Relaxed structures from a DFT study of a vacancy of Se in ZnSe (F-43m)

They can include metastable forms and reference structures, such as a clean host or a free molecule. Learned potentials proposed many of the starting structures, and made any amorphous part.

A periodic cell (Se107Zn108), relaxed in HSE06:
215
Lattice="0 16.9995 0 -16.9995 0 0 0 0 16.9995" pbc="T T T"
Zn -11.327 0.001 -0.001
Zn -8.483 2.826 0.007
Zn -11.318 5.681 -0.001
Zn -5.664 5.655 0.007
Zn 0 5.672 -0.001
Zn -14.173 8.516 0.007
Zn -8.486 8.513 0.008
Zn -2.827 8.508 0.015
Zn -11.345 11.336 0.007
Zn -5.628 11.372 0.016
Zn -0.006 11.377 0.006
Zn -8.491 14.173 0.015
Zn -5.622 16.994 0.006
Zn -2.854 2.814 0.051
Zn -14.186 14.145 0.051
Zn -2.564 14.436 0.472
Se -15.557 1.443 1.435
Se -9.913 1.412 1.417
Se -7.039 4.204 1.431
Se -12.737 4.262 1.421
Se -1.415 4.251 1.414
Se -15.587 7.087 1.417
Se -9.907 7.093 1.426
Se -4.25 7.082 1.418
Se -7.063 9.936 1.417
Se -1.422 9.933 1.422
Se -12.795 9.961 1.431
Se -9.918 12.75 1.418
Se -4.206 12.794 1.434
Se -12.748 15.585 1.414
Se -7.066 15.578 1.422
Se -4.117 1.269 1.455
Se -15.73 12.883 1.455
Zn -0.472 14.436 2.564
Zn -2.564 16.528 2.565
Zn -5.584 2.742 2.813
Zn -11.337 2.818 2.834
Zn -8.482 5.641 2.824
Zn -14.182 5.662 2.834
Zn -2.834 5.667 2.833
Zn -11.358 8.517 2.824
Zn -5.671 8.496 2.834
Zn -0.015 8.508 2.827
Zn -8.504 11.328 2.834
Zn -14.257 11.416 2.813
Zn -11.333 14.166 2.833
Zn -8.491 16.985 2.827
Zn -0.051 2.814 2.854
Zn -2.857 11.334 2.857
Zn -5.666 14.142 2.857
Zn -14.186 16.949 2.854
Se -1.455 1.27 4.117
Se -15.73 15.545 4.117
Se -12.769 1.401 4.241
Se -7.067 1.401 4.237
Se -15.599 4.23 4.241
Se -9.916 4.239 4.245
Se -4.234 4.222 4.234
Se -12.761 7.084 4.245
Se -7.083 7.07 4.249
Se -1.418 7.082 4.25
Se -15.599 9.933 4.237
Se -9.93 9.917 4.249
Se -12.778 12.765 4.234
Se -1.435 12.794 4.206
Se -9.918 15.582 4.25
Se -4.206 15.565 4.206
Se -4.262 9.903 4.262
Se -7.096 12.738 4.262
Zn -2.814 2.742 5.584
Zn -0.016 11.372 5.627
Zn -14.257 14.186 5.584
Zn -5.628 16.984 5.627
Zn -0.006 16.994 5.623
Zn -14.176 2.824 5.664
Zn -8.488 2.82 5.654
Zn -5.656 5.645 5.655
Zn -11.335 5.665 5.657
Zn -0.007 5.655 5.663
Zn -14.179 8.511 5.654
Zn -8.505 8.495 5.662
Zn -2.834 8.496 5.671
Zn -11.354 11.344 5.655
Zn -5.676 11.324 5.676
Zn -2.857 14.142 5.666
Zn -8.504 14.165 5.671
Zn -11.344 16.992 5.663
Se -1.431 4.204 7.039
Se -12.795 15.568 7.039
Se -15.599 1.401 7.064
Se -9.914 1.408 7.073
Se -4.237 1.401 7.067
Se -12.754 4.246 7.074
Se -7.079 4.239 7.079
Se -15.592 7.085 7.073
Se -9.921 7.079 7.082
Se -4.249 7.07 7.082
Se -12.76 9.921 7.079
Se -7.093 9.907 7.092
Se -1.417 9.936 7.063
Se -4.262 12.738 7.096
Se -15.599 12.763 7.067
Se -9.93 12.751 7.082
Se -7.063 15.582 7.063
Se -1.422 15.578 7.066
Zn -11.329 2.831 8.489
Zn -5.654 2.82 8.488
Zn -0.007 2.826 8.483
Zn -2.825 5.641 8.482
Zn -14.169 5.671 8.489
Zn -8.495 5.662 8.495
Zn -11.337 8.504 8.495
Zn -5.662 8.494 8.505
Zn -0.008 8.513 8.486
Zn -14.179 11.346 8.488
Zn -8.505 11.338 8.505
Zn -2.834 11.328 8.504
Zn -11.358 14.175 8.482
Zn -5.671 14.165 8.504
Zn -0.015 14.173 8.491
Zn -14.173 16.993 8.483
Zn -8.486 16.991 8.486
Zn -2.827 16.985 8.491
Se -12.75 1.41 9.903
Se -7.073 1.408 9.914
Se -1.418 1.412 9.912
Se -15.589 4.25 9.903
Se -9.914 4.246 9.913
Se -4.245 4.239 9.916
Se -12.754 7.086 9.913
Se -7.082 7.079 9.921
Se -1.426 7.092 9.907
Se -15.592 9.926 9.914
Se -9.921 9.918 9.921
Se -4.249 9.917 9.93
Se -1.418 12.75 9.918
Se -12.761 12.755 9.916
Se -7.083 12.75 9.929
Se -15.587 15.582 9.912
Se -9.907 15.574 9.907
Se -4.25 15.582 9.918
Zn -11.318 0.001 11.318
Zn 0 0.001 11.327
Zn -14.16 2.84 11.317
Zn -8.489 2.831 11.329
Zn -2.834 2.818 11.337
Zn -11.328 5.672 11.328
Zn -5.657 5.665 11.335
Zn 0.001 5.681 11.318
Zn -14.169 8.51 11.329
Zn -8.495 8.504 11.337
Zn -11.335 11.343 11.335
Zn -0.007 11.336 11.344
Zn -14.182 14.166 11.337
Zn -2.834 14.166 11.333
Zn -5.664 16.992 11.344
Zn -2.825 8.517 11.358
Zn -5.656 11.344 11.354
Zn -8.482 14.175 11.358
Se -15.577 1.422 12.741
Se -9.903 1.41 12.75
Se -12.746 4.254 12.746
Se -1.421 4.262 12.737
Se -15.589 7.097 12.75
Se -12.737 15.578 12.737
Se -1.415 15.585 12.748
Se -4.241 1.401 12.769
Se -7.074 4.246 12.754
Se -9.914 7.086 12.754
Se -4.245 7.083 12.761
Se -12.754 9.926 12.754
Se -7.079 9.921 12.76
Se -1.431 9.961 12.795
Se -15.599 12.759 12.769
Se -9.916 12.755 12.761
Se -4.234 12.765 12.777
Se -7.039 15.568 12.795
Zn -14.134 0.01 14.134
Zn -16.99 2.865 14.134
Zn -11.317 2.84 14.16
Zn -5.664 2.824 14.176
Zn -14.16 5.683 14.16
Zn -8.489 5.671 14.169
Zn -2.834 5.662 14.182
Zn -11.329 8.51 14.169
Zn -5.654 8.511 14.179
Zn -0.007 8.516 14.173
Zn -14.176 11.336 14.176
Zn -8.488 11.346 14.179
Zn -0.051 14.145 14.186
Zn -11.337 14.166 14.182
Zn -2.854 16.949 14.186
Zn -8.483 16.993 14.173
Zn -2.814 11.416 14.257
Zn -5.584 14.186 14.257
Se -12.742 1.422 15.577
Se -7.064 1.401 15.599
Se -1.435 1.443 15.557
Se -9.903 4.25 15.589
Se -4.241 4.23 15.599
Se -15.577 4.258 15.577
Se -12.75 7.097 15.589
Se -7.073 7.085 15.592
Se -1.418 7.087 15.587
Se -15.599 9.936 15.599
Se -9.914 9.926 15.592
Se -4.237 9.933 15.598
Se -12.769 12.759 15.599
Se -7.067 12.763 15.598
Se -15.557 15.565 15.557
Se -9.913 15.582 15.587
Se -1.455 12.882 15.73
Se -4.117 15.544 15.73
Zn -16.732 0.268 16.732
Zn -14.134 2.865 16.989

A periodic cell (Se107Zn108, charge +2), relaxed in HSE06:
215
Lattice="0 16.9995 0 -16.9995 0 0 0 0 16.9995" pbc="T T T"
Se -15.581 1.415 1.413
Se -9.916 1.42 1.417
Se -4.247 1.413 1.413
Se -7.047 4.228 1.395
Se -1.413 4.247 1.413
Se -12.746 4.25 1.417
Se -4.228 7.048 1.394
Se -15.583 7.083 1.41
Se -9.938 7.119 1.394
Se -12.753 9.92 1.413
Se -7.119 9.939 1.394
Se -1.42 9.916 1.417
Se -4.25 12.747 1.417
Se -15.584 12.751 1.413
Se -9.919 12.753 1.413
Se -12.751 15.585 1.413
Se -7.083 15.583 1.41
Se -1.415 15.581 1.413
Zn -8.85 5.316 2.484
Zn -5.316 8.85 2.483
Zn -16.991 2.826 2.828
Zn -11.373 2.793 2.831
Zn -5.676 2.771 2.843
Zn -14.186 5.653 2.82
Zn -2.771 5.676 2.843
Zn -16.979 8.513 2.82
Zn -11.395 8.49 2.843
Zn -14.175 11.34 2.828
Zn -8.49 11.395 2.843
Zn -2.793 11.373 2.83
Zn -16.992 14.174 2.826
Zn -11.34 14.174 2.828
Zn -5.653 14.186 2.82
Zn -14.174 16.992 2.827
Zn -8.513 16.979 2.82
Zn -2.826 16.991 2.828
Se -7.083 1.384 4.25
Se -1.404 1.404 4.24
Se -15.583 4.243 4.25
Se -4.228 4.228 4.214
Se -12.782 7.083 4.25
Se -1.384 7.083 4.25
Se -15.583 9.923 4.25
Se -9.938 9.938 4.214
Se -12.762 12.763 4.24
Se -7.083 12.782 4.25
Se -15.583 15.583 4.25
Se -9.923 15.583 4.25
Se -4.243 15.583 4.25
Se -12.763 1.403 4.259
Se -9.939 4.228 4.286
Se -4.228 9.939 4.285
Se -1.404 12.763 4.259
Zn -14.175 2.826 5.672
Zn -8.491 2.771 5.657
Zn -2.794 2.793 5.669
Zn -16.98 5.653 5.68
Zn -11.396 5.676 5.657
Zn -14.186 8.513 5.68
Zn -2.771 8.49 5.657
Zn -16.991 11.34 5.671
Zn -11.373 11.373 5.669
Zn -5.676 11.395 5.657
Zn -14.174 14.174 5.673
Zn -8.513 14.186 5.68
Zn -2.826 14.174 5.671
Zn -16.992 16.992 5.673
Zn -11.34 16.991 5.672
Zn -5.653 16.979 5.68
Zn -5.317 5.316 6.017
Zn -8.85 8.849 6.017
Se -15.585 1.415 7.087
Se -9.92 1.413 7.086
Se -4.25 1.42 7.083
Se -12.754 4.246 7.087
Se -7.119 4.227 7.105
Se -1.42 4.25 7.083
Se -9.939 7.047 7.105
Se -15.583 7.083 7.09
Se -4.228 7.119 7.105
Se -12.746 9.916 7.083
Se -7.047 9.938 7.105
Se -1.413 9.92 7.086
Se -9.916 12.746 7.083
Se -15.581 12.751 7.087
Se -4.247 12.753 7.086
Se -12.751 15.581 7.087
Se -7.083 15.583 7.09
Se -1.415 15.585 7.087
Zn -11.338 2.828 8.505
Zn -5.664 2.793 8.54
Zn 0.001 2.827 8.506
Zn -14.175 5.661 8.507
Zn -2.794 5.664 8.539
Zn -16.991 8.505 8.507
Zn -11.373 8.502 8.54
Zn -14.168 11.339 8.506
Zn -2.829 11.338 8.505
Zn -8.503 11.373 8.539
Zn -11.34 14.168 8.506
Zn -5.662 14.174 8.507
Zn 0.002 14.168 8.505
Zn -14.168 16.998 8.505
Zn -8.505 16.991 8.507
Zn -2.827 16.998 8.506
Zn -8.49 5.676 8.562
Zn -5.676 8.49 8.562
Se -12.75 1.417 9.916
Se -7.093 1.403 9.93
Se -1.416 1.416 9.917
Se -15.585 4.246 9.918
Se -9.92 4.246 9.92
Se -4.25 4.25 9.913
Se -12.763 7.074 9.929
Se -7.083 7.083 9.949
Se -1.404 7.092 9.929
Se -15.581 9.92 9.917
Se -9.916 9.916 9.913
Se -4.247 9.92 9.92
Se -1.417 12.749 9.916
Se -12.75 12.75 9.917
Se -7.074 12.763 9.929
Se -15.583 15.583 9.918
Se -9.92 15.581 9.918
Se -4.246 15.585 9.917
Zn -14.168 2.828 11.335
Zn -8.505 2.826 11.342
Zn -2.827 2.827 11.335
Zn -16.992 5.66 11.341
Zn -11.34 5.661 11.342
Zn -14.174 8.506 11.341
Zn -2.826 8.505 11.341
Zn -11.34 11.339 11.335
Zn -5.662 11.34 11.341
Zn 0.002 11.338 11.335
Zn -14.169 14.168 11.335
Zn -8.506 14.174 11.341
Zn -2.828 14.168 11.335
Zn -16.997 16.997 11.335
Zn -11.339 16.997 11.335
Zn -5.66 16.992 11.341
Zn -5.653 5.653 11.353
Zn -8.513 8.513 11.353
Se -15.583 1.415 12.75
Se -4.246 1.416 12.748
Se -7.083 4.243 12.749
Se -1.415 4.246 12.748
Se -15.583 7.083 12.749
Se -9.923 7.083 12.749
Se -4.243 7.083 12.749
Se -12.751 9.92 12.748
Se -7.083 9.923 12.749
Se -15.583 12.751 12.749
Se -9.92 12.751 12.748
Se -12.751 15.583 12.75
Se -7.083 15.583 12.75
Se -1.415 15.583 12.749
Se -9.92 1.415 12.751
Se -12.751 4.246 12.751
Se -1.415 9.92 12.751
Se -4.246 12.751 12.751
Zn -8.513 5.653 14.146
Zn -5.653 8.513 14.146
Zn -11.34 2.827 14.165
Zn -5.662 2.826 14.158
Zn 0.002 2.828 14.165
Zn -14.174 5.66 14.159
Zn -2.826 5.662 14.158
Zn -16.992 8.507 14.158
Zn -11.34 8.505 14.158
Zn -14.168 11.338 14.164
Zn -8.505 11.34 14.158
Zn -2.827 11.34 14.164
Zn -16.997 14.169 14.164
Zn -11.338 14.168 14.165
Zn -5.66 14.174 14.158
Zn -14.169 16.997 14.164
Zn -8.506 16.992 14.159
Zn -2.828 16.998 14.164
Se -7.083 7.083 15.55
Se -12.75 1.416 15.582
Se -7.074 1.404 15.57
Se -1.417 1.417 15.583
Se -15.581 4.246 15.582
Se -4.247 4.247 15.579
Se -9.916 4.25 15.586
Se -12.763 7.092 15.57
Se -1.403 7.074 15.57
Se -15.584 9.92 15.581
Se -9.919 9.92 15.579
Se -4.25 9.916 15.586
Se -12.749 12.749 15.583
Se -7.092 12.763 15.57
Se -1.416 12.751 15.582
Se -15.583 15.583 15.581
Se -9.92 15.585 15.582
Se -4.246 15.581 15.581
Zn -5.676 5.676 16.937
Zn -8.49 8.49 16.937
Zn -14.168 2.827 16.993
Zn -8.503 2.793 16.96
Zn -2.828 2.828 16.995
Zn -16.991 5.662 16.992
Zn -11.373 5.664 16.96
Zn -14.175 8.505 16.992
Zn -2.793 8.503 16.959
Zn -16.998 11.34 16.993
Zn -11.338 11.338 16.995
Zn -5.664 11.373 16.959
Zn -14.168 14.168 16.994
Zn -8.505 14.175 16.992
Zn -2.827 14.168 16.993
Zn -11.34 16.998 16.993
Zn -5.662 16.991 16.992
Zn 0.002 16.998 16.994

A periodic cell (Se107Zn108, charge +1, net moment 1 μB), relaxed in HSE06:
215
Lattice="0 16.9995 0 -16.9995 0 0 0 0 16.9995" pbc="T T T"
Zn -11.337 0.001 -0.001
Zn -5.668 0 0
Zn -0.001 0.002 -0.001
Zn -14.169 2.833 -0.001
Zn -2.835 2.834 0.001
Zn 0.001 5.668 0
Zn -11.338 11.338 0
Zn -8.503 14.17 -0.001
Zn -2.832 14.17 -0.002
Se -15.585 1.42 1.418
Se -9.915 1.422 1.42
Se -4.254 1.423 1.421
Se -12.748 4.253 1.419
Se -7.07 4.268 1.433
Se -1.422 4.254 1.42
Se -15.583 7.084 1.415
Se -9.927 7.117 1.412
Se -4.259 7.067 1.425
Se -12.753 9.92 1.416
Se -7.117 9.93 1.408
Se -1.421 9.916 1.419
Se -4.253 12.749 1.418
Se -15.584 12.752 1.417
Se -9.919 12.752 1.416
Se -12.751 15.585 1.417
Se -7.084 15.583 1.415
Se -1.42 15.586 1.418
Zn -8.679 5.53 2.699
Zn -5.502 8.699 2.668
Zn -14.171 -0.002 2.832
Zn -2.834 0 2.834
Zn -11.35 2.82 2.831
Zn -5.678 2.807 2.844
Zn 0 2.833 2.834
Zn -14.173 5.666 2.832
Zn -2.805 5.676 2.846
Zn -16.987 8.509 2.827
Zn -14.167 11.34 2.834
Zn -2.817 11.352 2.831
Zn -16.997 14.172 2.832
Zn -11.34 14.167 2.834
Zn -5.666 14.173 2.831
Zn -8.509 16.988 2.828
Zn -11.357 8.519 2.851
Zn -8.519 11.356 2.853
Se -1.423 1.423 4.25
Se -15.583 4.249 4.25
Se -4.269 4.27 4.236
Se -12.757 7.084 4.25
Se -9.877 9.876 4.248
Se -7.084 12.758 4.249
Se -4.249 15.583 4.25
Se -12.753 1.415 4.255
Se -7.085 1.401 4.251
Se -9.929 4.244 4.284
Se -1.399 7.085 4.251
Se -15.581 9.921 4.25
Se -4.242 9.93 4.283
Se -12.736 12.736 4.253
Se -1.413 12.755 4.255
Se -15.581 15.582 4.253
Se -9.92 15.582 4.25
Zn -8.419 8.407 5.588
Zn -0.001 0 5.668
Zn -14.171 2.831 5.669
Zn -8.498 2.796 5.664
Zn -2.832 2.832 5.67
Zn -16.987 5.661 5.675
Zn -11.36 5.683 5.686
Zn -14.171 8.503 5.67
Zn -2.796 8.495 5.664
Zn -16.994 11.337 5.669
Zn -11.312 11.312 5.664
Zn -5.687 11.357 5.685
Zn -14.16 14.159 5.664
Zn -8.504 14.171 5.67
Zn -2.833 14.17 5.669
Zn -11.338 16.994 5.669
Zn -5.662 16.988 5.675
Zn -5.54 5.537 5.84
Se -7.081 9.878 7.045
Se -15.586 1.417 7.084
Se -9.921 1.414 7.087
Se -4.254 1.422 7.081
Se -12.755 4.248 7.087
Se -7.118 4.245 7.095
Se -1.422 4.254 7.081
Se -15.582 7.085 7.086
Se -9.885 7.077 7.051
Se -4.247 7.117 7.092
Se -12.742 9.912 7.077
Se -1.415 9.921 7.086
Se -15.579 12.75 7.084
Se -9.911 12.741 7.077
Se -4.25 12.752 7.085
Se -12.749 15.579 7.084
Se -7.085 15.582 7.086
Se -1.418 15.585 7.084
Zn -2.833 0.001 8.502
Zn -11.339 2.833 8.505
Zn -5.665 2.821 8.515
Zn -0.001 2.832 8.502
Zn -14.168 5.668 8.507
Zn -8.521 5.683 8.526
Zn -2.822 5.666 8.514
Zn -16.994 8.503 8.503
Zn -11.317 8.499 8.483
Zn -5.684 8.52 8.524
Zn -14.161 11.332 8.497
Zn -8.498 11.313 8.479
Zn -2.834 11.338 8.504
Zn -16.998 14.167 8.5
Zn -11.332 14.16 8.497
Zn -5.668 14.167 8.506
Zn -14.168 16.997 8.5
Zn -8.503 16.994 8.504
Se -12.752 1.415 9.917
Se -7.089 1.415 9.919
Se -1.419 1.419 9.917
Se -9.921 4.248 9.921
Se -15.586 4.251 9.917
Se -4.253 4.254 9.914
Se -12.739 7.086 9.904
Se -7.084 7.084 9.923
Se -1.416 7.089 9.918
Se -15.579 9.918 9.915
Se -9.911 9.912 9.908
Se -4.25 9.92 9.919
Se -12.748 12.748 9.914
Se -7.087 12.737 9.902
Se -1.416 12.751 9.916
Se -15.584 15.583 9.917
Se -9.918 15.579 9.915
Se -4.251 15.585 9.917
Zn -5.666 -0.001 11.336
Zn 0 0 11.334
Zn -14.169 2.832 11.334
Zn -8.504 2.831 11.337
Zn -2.833 2.833 11.334
Zn -11.341 5.668 11.334
Zn -5.666 5.666 11.338
Zn 0.001 5.667 11.336
Zn -14.16 8.499 11.326
Zn -8.504 8.503 11.337
Zn -2.832 8.503 11.336
Zn -16.997 11.335 11.333
Zn -11.332 11.332 11.327
Zn -5.668 11.341 11.333
Zn -14.166 14.166 11.332
Zn -8.499 14.16 11.326
Zn -2.832 14.169 11.334
Zn -11.335 16.997 11.333
Se -7.084 4.249 12.749
Se -15.581 7.087 12.747
Se -9.921 7.085 12.748
Se -4.249 7.084 12.748
Se -12.749 9.918 12.745
Se -7.085 9.921 12.747
Se -9.918 12.75 12.745
Se -15.583 12.751 12.749
Se -12.751 15.583 12.75
Se -7.087 15.582 12.747
Se -15.585 1.418 12.751
Se -9.918 1.417 12.752
Se -4.252 1.42 12.751
Se -12.752 4.251 12.752
Se -1.419 4.252 12.751
Se -1.417 9.919 12.75
Se -4.251 12.752 12.75
Se -1.418 15.585 12.751
Zn -14.168 0 14.166
Zn -8.502 0 14.166
Zn -2.833 0.002 14.167
Zn -11.337 2.832 14.167
Zn -5.668 2.833 14.165
Zn -0.002 2.833 14.167
Zn -14.171 5.667 14.164
Zn -8.51 5.661 14.153
Zn -2.834 5.668 14.164
Zn -11.337 8.503 14.16
Zn -5.661 8.51 14.152
Zn 0.002 8.503 14.164
Zn -14.167 11.335 14.163
Zn -8.503 11.337 14.16
Zn -2.832 11.338 14.165
Zn -11.334 14.167 14.164
Zn -5.666 14.172 14.163
Zn 0 14.169 14.165
Se -12.751 1.419 15.585
Se -7.083 1.422 15.587
Se -1.421 1.421 15.586
Se -15.585 4.252 15.585
Se -9.915 4.254 15.587
Se -4.254 4.254 15.587
Se -12.752 7.089 15.581
Se -7.085 7.085 15.564
Se -1.419 7.083 15.584
Se -15.584 9.919 15.583
Se -9.92 9.921 15.58
Se -4.253 9.916 15.586
Se -12.75 12.751 15.582
Se -7.089 12.755 15.579
Se -1.418 12.752 15.584
Se -15.585 15.585 15.584
Se -9.918 15.585 15.584
Se -4.252 15.586 15.585
Zn -8.504 2.83 16.996
Zn -11.349 5.665 16.987
Zn -5.679 5.677 16.969
Zn -14.17 8.503 16.998
Zn -8.497 8.495 16.961
Zn -2.824 8.506 16.99
Zn 0 11.338 16.997
Zn -5.665 11.352 16.983
Zn -14.168 14.168 16.998

A periodic cell (Se107Zn108, charge +1, net moment 1 μB), relaxed in HSE06:
215
Lattice="0 16.9995 0 -16.9995 0 0 0 0 16.9995" pbc="T T T"
Zn -2.829 2.872 0.003
Zn -8.492 8.507 -0.001
Zn -5.648 11.352 0
Zn -14.127 14.17 0.003
Zn -2.75 14.247 0.09
Se -15.592 1.408 1.431
Se -9.915 1.419 1.414
Se -4.259 1.422 1.382
Se -12.751 4.249 1.416
Se -7.085 4.253 1.41
Se -1.417 4.269 1.413
Se -15.58 7.085 1.414
Se -9.913 7.086 1.412
Se -4.253 7.086 1.414
Se -12.747 9.915 1.41
Se -7.07 9.929 1.412
Se -1.416 9.91 1.415
Se -15.578 12.741 1.381
Se -9.914 12.747 1.414
Se -4.215 12.784 1.421
Se -12.73 15.583 1.413
Se -7.089 15.583 1.415
Zn -8.505 0.002 2.833
Zn -11.331 2.834 2.831
Zn -5.681 2.847 2.833
Zn -0.011 2.864 2.821
Zn -14.165 5.669 2.831
Zn -8.503 5.669 2.832
Zn -2.842 5.681 2.837
Zn -16.998 8.495 2.833
Zn -11.331 8.497 2.832
Zn -5.673 8.499 2.831
Zn -14.153 11.319 2.833
Zn -8.5 11.326 2.831
Zn -2.852 11.308 2.816
Zn -5.691 14.147 2.815
Zn -11.319 14.158 2.837
Zn -14.136 16.988 2.822
Zn -3.012 0.135 2.969
Zn -16.869 13.991 2.964
Se -12.754 1.414 4.244
Se -7.08 1.415 4.245
Se -1.402 1.401 4.23
Se -15.586 4.246 4.244
Se -9.917 4.248 4.246
Se -4.248 4.246 4.244
Se -12.751 7.082 4.246
Se -7.084 7.082 4.247
Se -1.416 7.084 4.249
Se -15.585 9.919 4.245
Se -9.918 9.916 4.247
Se -4.253 9.913 4.25
Se -7.087 12.746 4.25
Se -12.754 12.752 4.244
Se -15.6 15.597 4.229
Se -9.915 15.583 4.249
Se -1.45 12.738 4.254
Se -4.262 15.549 4.255
Zn -11.331 0 5.665
Zn -5.682 0.003 5.679
Zn -14.166 2.833 5.664
Zn -8.501 2.835 5.665
Zn -2.837 2.837 5.668
Zn -11.333 5.666 5.665
Zn -5.669 5.667 5.666
Zn 0 5.668 5.665
Zn -14.165 8.499 5.665
Zn -8.501 8.499 5.666
Zn -2.836 8.496 5.667
Zn -16.997 11.318 5.678
Zn -11.333 11.331 5.666
Zn -5.671 11.328 5.666
Zn -14.163 14.163 5.667
Zn -8.503 14.164 5.667
Zn -2.83 14.169 5.702
Zn -0.01 16.989 5.691
Se -15.586 1.413 7.075
Se -9.917 1.416 7.079
Se -4.248 1.414 7.076
Se -12.752 4.247 7.077
Se -7.083 4.249 7.08
Se -1.415 4.246 7.076
Se -15.583 7.082 7.079
Se -9.917 7.082 7.08
Se -4.251 7.082 7.081
Se -12.751 9.916 7.08
Se -7.084 9.916 7.083
Se -1.421 9.914 7.084
Se -9.918 12.749 7.081
Se -4.254 12.746 7.084
Se -15.586 12.752 7.076
Se -12.754 15.584 7.076
Se -7.086 15.579 7.084
Se -1.417 15.582 7.098
Zn -14.165 0 8.498
Zn -8.503 0.002 8.5
Zn -2.841 0.006 8.51
Zn -11.333 2.835 8.497
Zn -5.669 2.835 8.498
Zn 0 2.834 8.498
Zn -14.165 5.667 8.497
Zn -8.5 5.668 8.498
Zn -2.834 5.667 8.499
Zn -11.332 8.499 8.498
Zn -5.667 8.5 8.501
Zn 0.002 8.497 8.5
Zn -14.164 11.331 8.497
Zn -8.5 11.333 8.501
Zn -2.835 11.33 8.504
Zn -16.994 14.158 8.51
Zn -11.332 14.166 8.498
Zn -5.67 14.164 8.504
Se -12.751 1.416 9.912
Se -7.083 1.417 9.913
Se -1.416 1.419 9.914
Se -15.583 4.248 9.912
Se -9.917 4.25 9.912
Se -4.25 4.25 9.913
Se -12.75 7.082 9.912
Se -7.083 7.084 9.914
Se -1.419 7.086 9.916
Se -15.583 9.916 9.913
Se -9.916 9.916 9.914
Se -4.25 9.918 9.919
Se -12.749 12.749 9.913
Se -7.082 12.749 9.919
Se -1.417 12.747 9.916
Se -15.581 15.583 9.914
Se -9.913 15.58 9.916
Se -4.252 15.583 9.916
Zn -16.997 0.002 11.325
Zn -11.329 0.002 11.326
Zn -5.672 0 11.331
Zn -14.164 2.835 11.328
Zn -8.5 2.836 11.329
Zn -2.835 2.835 11.328
Zn -16.997 5.67 11.326
Zn -11.331 5.668 11.329
Zn -5.666 5.67 11.331
Zn -14.164 8.499 11.329
Zn -8.498 8.501 11.332
Zn -2.831 8.508 11.338
Zn -11.33 11.333 11.331
Zn -5.664 11.336 11.338
Zn 0 11.327 11.33
Zn -14.164 14.164 11.327
Zn -8.492 14.169 11.338
Zn -2.836 14.163 11.326
Se -15.584 1.415 12.749
Se -9.916 1.417 12.746
Se -4.251 1.418 12.745
Se -12.75 4.249 12.746
Se -7.083 4.252 12.747
Se -1.421 4.254 12.743
Se -15.582 7.083 12.746
Se -9.915 7.084 12.747
Se -4.25 7.088 12.748
Se -12.748 9.917 12.747
Se -7.08 9.919 12.75
Se -15.581 12.748 12.745
Se -9.911 12.75 12.748
Se -12.745 15.579 12.743
Se -1.416 15.584 12.74
Se -1.419 9.931 12.761
Se -4.243 12.756 12.756
Se -7.068 15.581 12.762
Zn -14.149 0.003 14.145
Zn -16.996 2.85 14.145
Zn -0.019 14.148 14.14
Zn -2.851 16.981 14.141
Zn -8.499 0 14.157
Zn -11.331 2.836 14.16
Zn -5.67 2.834 14.16
Zn -14.163 5.668 14.16
Zn -8.499 5.67 14.163
Zn -2.835 5.673 14.161
Zn -11.329 8.501 14.163
Zn -5.663 8.507 14.166
Zn 0 8.5 14.157
Zn -14.165 11.329 14.16
Zn -8.493 11.336 14.166
Zn -2.83 11.354 14.185
Zn -11.326 14.164 14.161
Zn -5.644 14.17 14.186
Se -12.752 1.415 15.581
Se -7.085 1.418 15.578
Se -1.449 1.426 15.567
Se -15.585 4.247 15.581
Se -9.916 4.25 15.579
Se -4.252 4.253 15.577
Se -12.749 7.083 15.579
Se -7.081 7.088 15.58
Se -1.417 7.086 15.577
Se -15.581 9.914 15.577
Se -9.911 9.918 15.58
Se -4.243 9.925 15.586
Se -12.747 12.747 15.577
Se -7.074 12.756 15.586
Se -1.412 12.789 15.62
Se -15.573 15.551 15.567
Se -9.914 15.583 15.577
Se -4.209 15.586 15.621
Zn -16.836 0.163 16.799
Zn -11.319 0.007 16.988
Zn -14.157 2.843 16.992
Zn -8.502 2.836 16.994
Zn -16.993 5.681 16.988
Zn -11.33 5.669 16.995
Zn -5.669 5.673 16.995
Zn -14.163 8.497 16.994
Zn -2.836 8.496 16.994
Zn -11.326 11.33 16.995
Zn -0.016 11.31 16.978
Zn -8.503 14.163 16.994
Zn -5.689 16.982 16.979
